{"formula": "wurtzite Al0.75Sc0.25N with 16.7% Gd on the cation sublattice", "case": "stress-free, Al28Sc12Gd8N48 SQS supercell, one configuration, monodomain", "xc": "hybrid DFT (HSE06)", "remark": "not checked against measurements", "piezoelectric coefficient e33 [C m⁻²]": 2.35, "piezoelectric coefficient e31 [C m⁻²]": -0.70, "piezoelectric coefficient e15 [C m⁻²]": -0.31, "effective thin-film piezoelectric coefficient e31,f [C m⁻²]": -2.16}
{"formula": "orthorhombic Pca2_1 HfO2:Ce with Ce on 12.5% of cation sites and the dopants put into adjacent cation planes in turn, the planes normal to the polar phase's c axis", "case": "mechanically free, Hf28Ce4O64 cell, monodomain, long axis as 1, polarization as 3, sign of P taken from the fluorite reference", "xc": "DFT (r2SCAN)", "remark": "not checked against measurements", "piezoelectric coefficient e33 [C m⁻²]": -1.38, "piezoelectric coefficient e31 [C m⁻²]": -1.78, "piezoelectric coefficient e32 [C m⁻²]": -1.55, "piezoelectric coefficient e15 [C m⁻²]": -0.22, "piezoelectric coefficient e24 [C m⁻²]": 0.58}
{"formula": "N-doped Pca2₁ ZrO2 with N substituting on 6.25% of the anion sublattice and compensating O vacancies on 3.12% of O sites", "case": "mechanically free, Zr32O58N4 cell, monodomain, long axis as 1, polarization as 3, sign of P taken from the fluorite reference", "xc": "DFT (PBEsol)", "remark": "not checked against measurements; the polar phase is strongly distorted; a more distorted form of the stress-free polar phase is lower", "piezoelectric coefficient e33 [C m⁻²]": -0.37, "piezoelectric coefficient e31 [C m⁻²]": -0.37, "piezoelectric coefficient e32 [C m⁻²]": -0.84, "piezoelectric coefficient e15 [C m⁻²]": 0.10, "piezoelectric coefficient e24 [C m⁻²]": 1.07}
{"formula": "wurtzite AlN with 8.33% Cr on the cation sublattice", "case": "stress-free, Al44Cr4N48 SQS supercell, one configuration, monodomain", "xc": "hybrid DFT (HSE06)", "remark": "not checked against measurements", "piezoelectric coefficient e33 [C m⁻²]": 1.81, "piezoelectric coefficient e31 [C m⁻²]": -0.61, "piezoelectric coefficient e15 [C m⁻²]": -0.22, "effective thin-film piezoelectric coefficient e31,f [C m⁻²]": -1.28}
{"formula": "vacancy-compensated Ba-doped Pca2₁ Hf0.5Zr0.5O2, Ba on 6.25% of cation sites and vacancies on 3.12% of O sites", "case": "zero stress, single Hf15Zr15Ba2O62 SQS, single domain, axis 1 ∥ long axis, axis 3 ∥ P (fluorite reference)", "xc": "r²SCAN+rVV10", "remark": "not checked against measurements", "piezoelectric coefficient e33 [C m⁻²]": -1.57, "piezoelectric coefficient e31 [C m⁻²]": -1.54, "piezoelectric coefficient e32 [C m⁻²]": -2.00, "piezoelectric coefficient e15 [C m⁻²]": -0.30, "piezoelectric coefficient e24 [C m⁻²]": 0.50}
{"formula": "Li/Si co-substituted wurtzite AlN with cation-site fractions of 4.17% Li and 8.33% Si", "case": "stress-free, Al42Si4Li2N48 SQS supercell, one configuration, monodomain", "xc": "DFT (PBEsol)", "remark": "not checked against measurements", "piezoelectric coefficient e33 [C m⁻²]": 1.57, "piezoelectric coefficient e31 [C m⁻²]": -0.61, "piezoelectric coefficient e15 [C m⁻²]": -0.33, "effective thin-film piezoelectric coefficient e31,f [C m⁻²]": -1.09}
{"formula": "wurtzite GaN with 20.8% B on the cation sublattice", "case": "stress-free, Ga38B10N48 SQS supercell, one configuration, monodomain", "xc": "DFT (r2SCAN)", "remark": "not checked against measurements; functionals disagree widely", "piezoelectric coefficient e33 [C m⁻²]": 0.10}
{"formula": "wurtzite BeO with 16.7% Zn on the cation sublattice", "case": "stress-free, Be40Zn8O48 SQS supercell, one configuration, monodomain", "xc": "hybrid DFT (HSE06)", "remark": "not checked against measurements", "piezoelectric coefficient e33 [C m⁻²]": 0.42, "piezoelectric coefficient e31 [C m⁻²]": -0.26, "piezoelectric coefficient e15 [C m⁻²]": -0.11, "effective thin-film piezoelectric coefficient e31,f [C m⁻²]": -0.37}
{"formula": "polar orthorhombic (Pca21) Hf0.5Zr0.5O2 with Ge on 6.25% of the cation sites", "case": "(111) film at +1% biaxial strain, one quasi-random Hf15Zr15Ge2O64 cell, single domain, axis 1 the long one and 3 along the polarization as counted from fluorite", "xc": "DFT-LDA", "remark": "not checked against measurements", "piezoelectric coefficient e33 [C m⁻²]": -1.77, "piezoelectric coefficient e31 [C m⁻²]": -2.12, "piezoelectric coefficient e32 [C m⁻²]": -1.79, "piezoelectric coefficient e15 [C m⁻²]": -0.39, "piezoelectric coefficient e24 [C m⁻²]": 0.81}
{"formula": "wz-Zn0.67Mg0.33O with Y and compensating vacancies on 8.33% and 4.17% of the cation lattice sites, respectively", "case": "stress-free, Zn26Mg16Y4O48 SQS supercell, one configuration, monodomain", "xc": "r²SCAN+rVV10", "remark": "not checked against measurements", "piezoelectric coefficient e33 [C m⁻²]": 1.62, "piezoelectric coefficient e31 [C m⁻²]": -0.78, "piezoelectric coefficient e15 [C m⁻²]": -0.56, "effective thin-film piezoelectric coefficient e31,f [C m⁻²]": -1.79}
{"formula": "polar orthorhombic (Pca21) ZrO2 with Al on 3.12% of the cation sites, Ga on 3.12% of the cation sites and compensating vacancies on 1.56% of the O sites", "case": "stress-free, one quasi-random Zr30AlGaO63 cell, single domain, axis 1 the long one and 3 along the polarization as counted from fluorite", "xc": "r²SCAN+rVV10", "remark": "not checked against measurements; functionals disagree widely", "piezoelectric coefficient e33 [C m⁻²]": -1.51}
{"formula": "vacancy-compensated Y-doped Pca2₁ ZrO2, Y on 6.25% of cation sites and vacancies on 1.56% of O sites", "case": "Zr30Y2O63 SQS (one configuration), (001) film, in-plane strain -3% biaxial, single domain, long axis labelled 1, polarization axis labelled 3 with its sense taken from the fluorite parent", "xc": "DFT (PBEsol)", "remark": "not checked against measurements; functionals disagree widely", "piezoelectric coefficient e33 [C m⁻²]": -0.50}
{"formula": "polar orthorhombic (space group No. 29) HfO2 with Si on 6.25% of cation sites and uncompensated V_O on 1.56% of the O sublattice", "case": "zero stress, single Hf30Si2O63 SQS, single domain, axis 1 ∥ long axis, axis 3 ∥ P (fluorite reference)", "xc": "DFT (PBEsol)", "remark": "not checked against measurements", "piezoelectric coefficient e33 [C m⁻²]": -1.65, "piezoelectric coefficient e31 [C m⁻²]": -1.79, "piezoelectric coefficient e32 [C m⁻²]": -1.22, "piezoelectric coefficient e15 [C m⁻²]": -0.40, "piezoelectric coefficient e24 [C m⁻²]": 0.89}
{"formula": "polar orthorhombic (Pca21) ZrO2 with Gd on 12.5% of the cation sites, Ge on 6.25% of the cation sites and compensating vacancies on 3.12% of the O sites", "case": "stress-free, one quasi-random Zr26Gd4Ge2O62 cell, single domain, axis 1 the long one and 3 along the polarization as counted from fluorite", "xc": "DFT-LDA", "remark": "not checked against measurements; the polar phase is strongly distorted; functionals disagree widely", "piezoelectric coefficient e33 [C m⁻²]": -1.11}
{"formula": "vacancy-compensated Mg-doped Pca2₁ Hf0.5Zr0.5O2, Mg on 6.25% of cation sites and vacancies on 3.12% of O sites", "case": "Hf15Zr15Mg2O62 SQS (one configuration), (111) film, in-plane strain +2% biaxial, single domain, long axis labelled 1, polarization axis labelled 3 with its sense taken from the fluorite parent", "xc": "DFT (PBEsol)", "remark": "not checked against measurements", "piezoelectric coefficient e33 [C m⁻²]": -0.67, "piezoelectric coefficient e31 [C m⁻²]": -1.05, "piezoelectric coefficient e32 [C m⁻²]": -1.20, "piezoelectric coefficient e15 [C m⁻²]": 0.00, "piezoelectric coefficient e24 [C m⁻²]": 0.81}
{"formula": "polar orthorhombic (Pca21) ZrO2 with Al on 6.25% of the cation sites and F on 3.12% of the anion sites", "case": "stress-free, one quasi-random Zr30Al2O62F2 cell, single domain, axis 1 the long one and 3 along the polarization as counted from fluorite", "xc": "DFT-LDA", "remark": "not checked against measurements", "piezoelectric coefficient e33 [C m⁻²]": -1.99, "piezoelectric coefficient e31 [C m⁻²]": -1.71, "piezoelectric coefficient e32 [C m⁻²]": -1.77, "piezoelectric coefficient e15 [C m⁻²]": -0.66, "piezoelectric coefficient e24 [C m⁻²]": 0.64}